When an O atom (bonded to 1 Ga and 3 Zn; 2.33 Å from the defect) at an O vacancy (charge 0; the missing O was bonded to 2 Ga and 3 Zn; nearest metals Zn at 1.7 Å, Ga at 1.7 Å, Ga at 2.3 Å, Zn at 2.4 Å and Zn at 2.5 Å) in amorphous InGaZnO4 with a low mass density of 5.53 g cm⁻³ is calculated with r2SCAN meta-GGA (remark: not checked against measurements; a learned potential made the glass; with the core hole its sign may differ), the O 1s XPS binding energy shift (initial-state approximation) referenced to the mean of all O sites in the defect-free film is 1.16 eV and the initial-state oxygen 1s core-electron binding energy minus that of the same atom without the defect is 0.98 eV.